Simulation summary

r2SCAN meta-GGA gives Mg2Pt2Ge in C2/c, no. 15 a first-neighbor distance r(Pt–Ge) of 2.47 angstrom and a first-neighbor distance r(Mg–Pt) of 2.78 angstrom. r²SCAN+rVV10 predicts that AsTe in Fm-3m, no. 225 has a first-neighbor distance r(As–Te) of 2.94 angstrom. r²SCAN+rVV10 gives BaLuAgSe3 in Cmcm a valence-band separation Ev1 − Ev2 of 0.01 eV. r²SCAN+U predicts that Mg2CrTaO6 in P21/m, no. 11 has a pressure coefficient of the band gap dE_g/dP of -7.2 meV/GPa, a calculated hydrostatic deformation potential of the gap (dE_g/dlnV) of 1.38 eV, a calculated rate of change of the minimum vertical gap with the natural logarithm of volume of 1.37 eV, a d ln M/d ln V of 0.16 and a bulk modulus under hydrostatic loading of 191 GPa. r2SCAN meta-GGA predicts that YCu8Zn4 in I4/mmm has an interband contribution to ε2 at 0.5 eV of 111, an interband contribution to ε2 at 0.75 eV of 79, an interband contribution to ε2 at 1 eV of 56, an interband contribution to ε2 at 1.25 eV of 32, an interband contribution to ε2 at 1.5 eV of 19 and an interband contribution to ε2 at 2 eV of 9.6. r2SCAN meta-GGA predicts that LuNiP in P63/mmc, no. 194 has a Re εr at 633 nm wavelength of 0.28 and an imaginary part of the dielectric function at 633 nm of 18. r²SCAN+rVV10 shifted to the HSE06 gap gives ordered Cd0.5Zn0.5Te in R3m, no. 160 a calculated absorption edge offset above Eg of 0.09 eV, a direct absorption edge (α = 10 μm⁻¹) of 3.00 eV, a direct absorption coefficient at 589 nm of 3.2 per μm and an ideal PCE at 0.5 μm absorber thickness (direct transitions only) of 25.7 %. HSE06 hybrid DFT predicts that Ba3Ge6O12N2 in P-3, no. 147 has a calculated band gap of 4.97 eV. r2SCAN meta-GGA predicts that ZrPt5As in P4/mmm has a zz component of the Zr electric-field-gradient tensor in its principal axis system of -0.64 ×10²¹ V/m², an asymmetry parameter of the electric field gradient at Zr of 0.00, a magnitude of the Zr quadrupole coupling constant of 2.74 MHz, a highest-frequency Zr NQR line of 0.822 MHz, a zz component of the As electric-field-gradient tensor in its principal axis system of 4.19 ×10²¹ V/m² and an asymmetry parameter of the electric field gradient at As of 0.00. r2SCAN meta-GGA predicts that ScHfZr2P4 in P2/m, no. 10 has a per-atom electron population of the occupied Sc(3d) states of 1.9, an occupied Sc 3d band center relative to the Fermi level of -3.36 eV, a per-atom electron population of the occupied Hf(5d) states of 3.1, a per-atom electron population of the occupied Zr(4d) states of 3.1, an occupied Zr 4d band center relative to the Fermi level of -3.58 eV and a per-atom electron population of the occupied P(3p) states of 3.9. r2SCAN meta-GGA predicts that Ni12Ga3As in P4/mmm, no. 123 has a DOS at the Fermi level of 0.48 per eV per atom. r2SCAN meta-GGA gives Ti4AuGeC2 in P-6m2, no. 187 a PDOS(EF) of titanium 3d orbitals per eV per atom of Ti of 0.90, a PDOS(EF) of gold 5d orbitals per eV per atom of Au of 0.082, a PDOS(EF) of germanium 4s orbitals per eV per atom of Ge of 0.013, a PDOS(EF) of germanium 4p orbitals per eV per atom of Ge of 0.15 and a PDOS(EF) of carbon 2p orbitals per eV per atom of C of 0.081. r2SCAN meta-GGA gives Mg3Ag4In in R-3m a modulus of elasticity in shear of 30.0 GPa, a Young's modulus (Y) of 79.4 GPa, a ν of 0.32, a calculated density of 6.99 g/cc, a bulk modulus under hydrostatic loading of 75.2 GPa and a Ranganathan–Ostoja-Starzewski anisotropy index of 4.0. r2SCAN meta-GGA predicts that BaGa2Si2 in Pnma, no. 62 has a ΔHf of -0.38 eV atom⁻¹. r2SCAN meta-GGA predicts that Y6OsO12 in R-3, no. 148 has a binding energy per atom relative to free atoms (SOC included) of 6.83 eV atom⁻¹. r2SCAN meta-GGA gives Y3Pt7Ga4 in C2/m a ΔHf of -1.08 eV atom⁻¹. r2SCAN meta-GGA predicts that AgMgRhF6 in P-31c, no. 163 has a first-neighbor distance r(Rh–F) of 1.99 angstrom, a first-neighbor distance r(Mg–F) of 2.00 angstrom and a first-neighbor distance r(Ag–F) of 2.44 angstrom. r²SCAN+rVV10 gives CsAcMnSe3 in Cmcm, no. 63 a max. atomic-sphere spin moment ms of 4.20 μB. r2SCAN meta-GGA gives Nb10Si6B in P-31m, no. 162 a compression modulus of 209 GPa. r2SCAN meta-GGA predicts that CsMg4Pb2 in R-3m has a PDOS(EF) of lead 6s orbitals per eV per atom of Pb of 0.008 and a PDOS(EF) of lead 6p orbitals per eV per atom of Pb of 0.40. r2SCAN meta-GGA predicts that V4Fe in C2/m, no. 12 has an avg. Bader charge (V) of 0.24 e and an avg. Bader charge (Fe) of -0.96 e. r²SCAN+rVV10 predicts that C9H16N2O3 in P-1, no. 2 has an elastic constant C11 of 15.9 GPa, an elastic constant C12 of 11.4 GPa, an elastic constant C13 of 12.4 GPa, an elastic constant C22 of 25.2 GPa, an elastic constant C23 of 10.0 GPa and an elastic constant C33 of 29.2 GPa. HSE06 hybrid DFT gives orthorhombic Sb2Se3 in Pnma a calculated band gap of 0.89 eV. Experiment gives Sb2Se3 (Pnma) a band gap of 1.18 eV (298 K). r²SCAN+U shifted to the HSE06 gap predicts that Li4BiMnO6 in C2, no. 5 has a n(589 nm) at 35° from c of 2.03, a principal refractive index at 589 nm (5° from b) of 2.10 and an index of refraction at 16° to the a-axis for a wavelength of 589 nm of 2.22.